{"compound": "4H-SiC", "space_group": "P63mc", "system": "B on C's site next to a vacancy of Si, on the hexagonal site of C and the quasi-cubic site of Si, net spin 1 μB at charge -2 and 0 μB at charge -3", "method": "DD-r2SCAN", "remark": "the same atoms are lower as another defect", "total mass-weighted distortion ΔQ (-2/-3) [amu^½ Å]": 0.73, "largest atom displacement on changing charge state, -2/-3 [Å]": 0.07}
{"compound": "O vacancy in the vicinity of the a-Al2O3/a-HfO2 interface", "system": "5.5 Å into the amorphous HfO2 from interface 1, at a site bonded to 3 Hf", "method": "HSE", "remark": "one site in one model; not converged with the cell's size; a lower structure may be missing; this method missed its lab check; includes rebonding", "mass-weighted distortion ΔQ (+2/0) [amu^½ Å]": 28.6}
{"compound": "beta-trisilicon tetranitride", "system": "P(Si)–O(i) center, net spin 1 μB at charge -2 and 0 μB at charge -3, in a metastable form at charge -2", "method": "DD-r2SCAN", "remark": "it has rearranged away from the named sites; one charge is never the lowest (negative U)", "total mass-weighted distortion ΔQ (-2/-3) [amu^½ Å]": 1.81, "largest atom displacement on changing charge state, -2/-3 [Å]": 0.29}
{"compound": "monoclinic zirconium oxide", "system": "point defect Sn(Zr), net spin 0 μB at charge 0 and 1 μB at charge -1", "method": "DD-r2SCAN", "remark": "one charge is never the lowest (negative U)", "total mass-weighted distortion ΔQ (0/-1) [amu^½ Å]": 2.01, "largest atom displacement on changing charge state, 0/-1 [Å]": 0.22}
{"compound": "diamond cubic elemental silicon", "system": "Al(Si)–Si(i) center, net spin 1 μB at charge +2 and 0 μB at charge +1", "method": "r²SCAN", "remark": "it has rearranged away from the named sites; one charge would lose its carrier to a band", "total mass-weighted distortion ΔQ (+2/+1) [amu^½ Å]": 0.27, "largest atom displacement on changing charge state, +2/+1 [Å]": 0.01}
{"compound": "w-aluminium nitride", "system": "Si(Al)–V(N) center, net spin 1 μB at charge -1 and 0 μB at charge -2, in a metastable form at charge -2", "method": "r²SCAN", "remark": "one charge is never the lowest (negative U)", "total mass-weighted distortion ΔQ (-1/-2) [amu^½ Å]": 1.26, "largest atom displacement on changing charge state, -1/-2 [Å]": 0.11}
{"compound": "rutile stannic oxide", "space_group": "P42/mnm", "system": "point defect P(O), net spin 1 μB at charge +4 and 0 μB at charge +3", "method": "HSE", "remark": "it has rearranged away from the named sites; one charge is never the lowest (negative U); the same atoms are lower as another defect; an unsure charge correction", "total mass-weighted distortion ΔQ (+4/+3) [amu^½ Å]": 1.54, "largest atom displacement on changing charge state, +4/+3 [Å]": 0.09}
{"compound": "hydrogen interstitial near the interface between monoclinic ZrO2(001) and amorphous SiO2", "system": "6.8 Å into the amorphous SiO2 from interface 2, bonded to 1 O at charge +1, bonded to 1 Si at charge -1", "method": "HSE", "remark": "one site in one model; its depth differs with its charge; this method missed its lab check; includes rebonding", "mass-weighted distortion ΔQ (+1/-1) [amu^½ Å]": 9.1}
{"compound": "β-gallia", "system": "point defect Se(O), on the O site with 4 Ga neighbours at a mean 2.01 Å, net spin 1 μB at charge +5 and 0 μB at charge +4", "method": "r²SCAN", "remark": "it has rearranged away from the named sites; one charge is never the lowest (negative U); an unsure charge correction; one charge would lose its carrier to a band", "total mass-weighted distortion ΔQ (+5/+4) [amu^½ Å]": 3.00, "largest atom displacement on changing charge state, +5/+4 [Å]": 0.19}
{"compound": "diamond-cubic germanium", "system": "In(Ge)–In(Ge) center, net spin 0 μB at charge 0 and 1 μB at charge -1", "method": "HISS", "remark": "the pair isn't bound at some charges", "total mass-weighted distortion ΔQ (0/-1) [amu^½ Å]": 2.52, "largest atom displacement on changing charge state, 0/-1 [Å]": 0.13}
{"compound": "zinc-blende gallium(III) phosphide", "system": "point defect Zr(Ga), net spin 1 μB at charge 0 and 2 μB at charge -1", "method": "HISS", "total mass-weighted distortion ΔQ (0/-1) [amu^½ Å]": 1.00, "largest atom displacement on changing charge state, 0/-1 [Å]": 0.03}
{"compound": "O vacancy near the interface of Hf0.5Zr0.5O2/SiO2 on the Si(001) substrate", "system": "1.0 Å into the amorphous SiO2 from interface 4, the lower (001) face of Si against SiO2, at a site bonded to 2 Si", "method": "HSE", "remark": "one site in one model; one charge is only metastable; not converged with the cell's size; this method missed its lab check; includes rebonding", "mass-weighted distortion ΔQ (+2/0) [amu^½ Å]": 16.5}